DFT results

## WSTe (No. 8)
HSE06 hybrid DFT results
calculated band gap: 1.33 eV